Al3NiEr3Ge2 (P-62m) was studied in r²SCAN with the RPA's correction, where its average vacancy-set energy with RPA correction equals 1.46 eV.
Within r²SCAN with the RPA's correction, Ni3Si4 (R-3m) is found to have an average vacancy-set energy with RPA correction of 1.34 eV.
Rh4CaGe6 (I-42m) was studied in r²SCAN with the RPA's correction, where its average vacancy-set energy with RPA correction equals 1.67 eV.
Within r²SCAN with the RPA's correction, MnP-type NiSi is found to have an average vacancy-set energy with RPA correction of 1.34 eV.
Within r²SCAN with the RPA's correction, D022 HfGa3 (I4/mmm) is found to have an average vacancy-set energy with RPA correction of 1.63 eV.
Within r²SCAN with the RPA's correction, Fe6ScGe6 (P6/mmm) is found to have an average vacancy-set energy with RPA correction of 1.62 eV.
Au3BaSi2 (C2/m) was studied in r²SCAN with the RPA's correction, where its average vacancy-set energy with RPA correction equals 1.04 eV.
Within r²SCAN with the RPA's correction, VCo2Si (Fm-3m) is found to have an average vacancy-set energy with RPA correction of 0.50 eV.
Within r²SCAN with the RPA's correction, Co3Ni (P63/mmc) is found to have an average vacancy-set energy with RPA correction of 2.07 eV.